Simulation summary

At the r2SCAN+SOC level, valence-band holes in half-Heusler ScNiSb (remark: The undoped crystal's own electrons and holes change the coefficient by 10 μV/K or more up to 10¹⁹ per cm³ at 600 K and up to 10²⁰ at 900 K, and the second set's often at heavier doping and lower temperature too. Those values hang on the gap, and on giving electrons and holes the same relaxation time. HSE06 gives these bands a gap of 0.35 eV) shows a S at carrier concentration 1e+18 cm⁻³ and T = 300 K of 491 uV/K, a S at carrier concentration 1e+19 cm⁻³ and T = 300 K of 304 uV/K, a S at carrier concentration 1e+20 cm⁻³ and T = 300 K of 137 uV/K and a S at carrier concentration 1e+21 cm⁻³ and T = 300 K of 38 uV/K.